DFT results

- Ti2Ag (space group I4/mmm), (100) surface, 5.8 Å film: BEEF-vdW electron work function 3.75 eV
- PtNi3Si4 (space group P21/m), (010) surface, 6.8 Å film: HSE06 electron work function 4.82 eV
- Ti₂TaC₂N (space group #164), (10-10) slab, 5.3 Å film: WC electron work function 3.75 eV
- Ag₃Cu, (110) slab, about 8 Å thick ({100} on the underlying cubic axes), with Au for the outermost Ag: HSE12s electron work function 4.57 eV
- Sr₆Rh₂Ag (space group #162), (11-20) slab, 7.4 Å film: PBEsol electron work function 2.56 eV
- SrNi₂In₂, (001) slab, about 10 Å thick (on the ordered crystal's own axes), with Sn for the outermost In: mBEEF electron work function 4.63 eV
- PdSe, (11-20) slab, about 11 Å thick: optB88-vdW electron work function 5.42 eV
- RhCu₃Ga₃ (space group #176), (0001) slab, 6.2 Å film: HISS electron work function 4.73 eV
- InGa₄Al (space group #12), (010) slab, 9.6 Å film: LDA electron work function 4.43 eV
- PdPt₃Ge₂ (space group #26), (110) slab, 9.9 Å film: r2SCAN+SOC electron work function 4.87 eV
- Hf₂MnB₂ (space group #127), (101) slab, 4.4 Å film: PBEsol electron work function 3.61 eV
- Ti₂Nb, (001) slab, about 13 Å thick, with Hf for the outermost Ti: MGGAC electron work function 3.38 eV
- CaZn2GaSi, (100) film, about 8 Å thick (on the ordered crystal's own axes), with Sr for the outermost Ca: r2SCAN electron work function 3.67 eV
- TaWCr₂ (space group #225), (110) slab, 6.4 Å film: r2SCAN+rVV10 electron work function 4.92 eV
- Mn₂CuAs₂O₈ (space group #2), (001) slab, 12.3 Å film: PBEsol electron work function 5.44 eV
- PtTe (space group #194), (10-10) slab, 7.3 Å film: PBEsol electron work function 4.59 eV
- Sc3SiN, (100) film, about 9 Å thick (on the ordered crystal's own axes), with Ga for the outermost Sc: HSE03+SOC electron work function 3.96 eV
- Cu3Au-type MnPd₃, (111) slab, 8.9 Å film: PBEsol electron work function 4.91 eV
- YZrGe (space group #129), (100) slab, 12.4 Å film: PBEsol electron work function 3.46 eV
- Zr₃TiVN₅ (space group #44), (010) slab, 8.9 Å film: r2SCAN (remark: not the ground state) electron work function 2.29 eV
- Pt₄Ag (space group #12), (001) slab, 6.0 Å film: r2SCAN+rVV10 electron work function 6.07 eV
- VPtSe₄, W-on-vanadium substitution in a sheet, 1 in 6: GAM (remark: doubtful) electron work function 4.61 eV
- FeRh₂Co (space group #119), (100) slab, 5.5 Å film: PBEsol electron work function 4.88 eV
- Hf2CuGe (space group P21/m), (001) surface, 14.0 Å film: HSEsol electron work function 3.49 eV